Computed values

According to r²SCAN, Hf6TaIn5 (space group Cmmm) has a N_5d(EF) of Hf in states/(eV·Hf atom) of 0.76, a N_5d(EF) of Ta in states/(eV·Ta atom) of 0.76, a N_5s(EF) of In in states/(eV·In atom) of 0.016 and a N_5p(EF) of In in states/(eV·In atom) of 0.23.
At the r²SCAN level, SrGaAl intermetallic (space group P6̄m2, no. 187) shows a modulus of the gallium nuclear quadrupole coupling e²Qq/h of 21.7 MHz, a maximum gallium nuclear quadrupole resonance (NQR) frequency of 10.8 MHz, an EFG Vzz (Al) of 1.69 ×10²¹ V/m², an aluminum electric field gradient (EFG) asymmetry parameter of 0.00, a modulus of the aluminum nuclear quadrupole coupling e²Qq/h of 5.98 MHz and a maximum aluminum nuclear quadrupole resonance (NQR) frequency of 1.80 MHz.
According to r²SCAN, the yttrium titanium iridium oxide YTiIrO₆ (space group C2/c, no. 15) has a C44 of 76.9 GPa, a C55 of 78.4 GPa, a C66 of 81.4 GPa, a C15 of -25.2 GPa, a C25 of 2.0 GPa and a C35 of 10.5 GPa.
At the r²SCAN level, YPdGe3 (space group Cmmm) shows a mass per unit volume of 7.01 g/cm3.
According to r²SCAN, Sr₄Pt₃Cu intermetallic (space group Pmm2, no. 25) has a C11 of 73.9 GPa, a C12 of 34.8 GPa, a C13 of 32.4 GPa, a C22 of 80.4 GPa, a C23 of 39.8 GPa and a C33 of 74.2 GPa.
At the r²SCAN level, Ta₇(P₂O₇)₈ (space group P1̄, no. 2) shows a mean net atomic charge of Ta from Bader analysis of 3.01 e, a mean net atomic charge of P from Bader analysis of 3.90 e and a mean net atomic charge of O from Bader analysis of -1.49 e.
At the r²SCAN level, Zr₅Ru₄Pt intermetallic (space group P4/mmm, no. 123) shows a Zr 4d electron count per atom (filled states) of 2.9, a band center ε_4d − EF of occupied Zr states of -3.00 eV, a Ru 4d electron count per atom (filled states) of 7.4, a band center ε_4d − EF of occupied Ru states of -2.81 eV, a Pt 5d electron count per atom (filled states) of 8.9 and a band center ε_5d − EF of occupied Pt states of -4.18 eV.
At the r²SCAN+rVV10 shifted to the HSE06 gap level, the cesium sodium gallium chloride CsNaGa₂Cl₈ (space group R3̄, no. 148) shows a static index of refraction (electronic only) of 1.68, an ion-clamped dielectric constant of 2.82, a refractive index at a wavelength of 589 nm of 1.70, a birefringence Δn at long wavelengths of 0.008, a Δn(589 nm) of 0.008 and a νd of 46.
According to r²SCAN+U, the titanium vanadium oxide TiV₃O₈ (space group Cc, no. 9) has a hydrostatic pressure coefficient of the energy gap of -30.7 meV/GPa, a theoretical slope of Eg versus the natural logarithm of volume of 5.16 eV, a theoretical V(∂Eg^dir/∂V) of 3.41 eV, a logarithmic volume derivative of the magnetic moment of 0.34 and a hydrostatic bulk modulus of 168 GPa.
According to r²SCAN+U, the magnesium zinc manganese oxide Mg₁₄ZnMnO₁₆ (space group P4/mmm, no. 123) has a maximum sphere-projected spin moment of 4.15 μB.
According to HSE, Y₂CuGeBi (space group P6₃/mmc, no. 194) has a theoretical band gap including spin-orbit coupling of 0.00 eV.
At the r²SCAN+U level, MgTiO(BO₃) (space group Pmc2₁, no. 26) shows an electron band mass of 16.00 mₑ.
At the r²SCAN+rVV10 level, the lithium mercury tin selenide Li₂HgSnSe₄ (space group I4̄2m, no. 121) shows a Hg 5d electron count per atom (filled states) of 10, a Hg 5d-band center vs. VBM (occupied states) of -6.01 eV, a Sn 5s electron count per atom (filled states) of 1.2, a Sn 5s-band center vs. VBM (occupied states) of -7.67 eV, a Sn 5p electron count per atom (filled states) of 2.0 and a Se 4p electron count per atom (filled states) of 4.9.
According to r²SCAN, the strontium tantalum oxide Sr₃TaO₆ (space group C2/m, no. 12) has a total spin magnetic moment with spin-orbit coupling of 1.00 μB per formula unit.
According to r²SCAN, IrGa intermetallic (space group C2/m, no. 12) has an Ir 5d electron count per atom (filled states) of 8.1, a band center ε_5d − EF of occupied Ir states of -3.04 eV, a Ga 4s electron count per atom (filled states) of 1.0, a band center ε_4s − EF of occupied Ga states of -7.69 eV, a Ga 4p electron count per atom (filled states) of 2.1 and a band center ε_4p − EF of occupied Ga states of -4.86 eV.
At the r²SCAN+rVV10 level, Rb3Tm3NpS8 (space group R-3m) shows an electron band mass of 3.50 mₑ.